First-principles data

Formula & Space group & System & Theory & Remark & Energy of substitution [eV] \\
\hline
BaSr2S3 & Immm & Cl atom occupying a S lattice site (site 1 of 2), site fraction 1/15 & HSE & - & 0.78 \\
epsilon-InSe & P-6m2 & Au substituting for Se (site 1 of 2), 1 in 16 & r2SCAN+rVV10 & doubtful: it includes the strain energy of another functional's geometry & 2.44 \\
In3Ga4P3As4 & Cm & Se atom occupying a P lattice site (site 2 of 3), site fraction 1/9 & PET-OMat-S+D3(BJ) (machine-learned potential) & - & -0.19 \\
Sr2AuAl7 & P4mm & Ga atom occupying an Al lattice site (site 1 of 5), site fraction 1/28 & DFT-LDA & doubtful: it includes the strain energy of another functional's geometry & -0.31 \\
NaMnSi2O6 clinopyroxene & - & Pt atom occupying a Mn lattice site, site fraction 1/4 & GGA-PBEsol & - & 4.16 \\
nickel(II) aluminate & I4_1/amd & Ti atom occupying a Ni lattice site, site fraction 1/4 & GGA-PBEsol & - & -4.44 \\
TiOsRuSi & F-43m & B atom occupying a Si lattice site, site fraction 1/8 & PET-OMat-S (machine-learned potential) & - & 2.55 \\
Cu3In2GaSe6 & C2 & Mn atom occupying a Cu lattice site (site 2 of 4), site fraction 1/6 & GGA-PBEsol & - & 0.92 \\
Ag2AsS3 & Cm & Se atom occupying a S lattice site (next to 2 Ag and 2 As), site fraction 1/15 & mBEEF & doubtful: it includes the strain energy of another functional's geometry & -0.22 \\
cadmium indium selenide & I4_1/amd & Sn atom occupying an In lattice site, site fraction 1/8 & r2SCAN+rVV10 & - & 1.06 \\
Hf3NbAl2C2 & P3m1 & Ge atom occupying an Al lattice site (next to 6 Al, 3 Hf and 3 Nb), site fraction 1/8 & GGA-PBEsol & - & -0.53 \\
double perovskite strontium aluminum tantalate & Fm-3m & Te atom occupying a Ta lattice site, site fraction 1/4 & GGA-PBEsol & - & 8.09 \\